When monoclinic HfSi4Ge2C7 (space group Cm) is calculated with r2SCAN, the alloy formation enthalpy from the Imm2 parent compounds HfSi6C7 and HfGe6C7 is 7.598 meV per atom.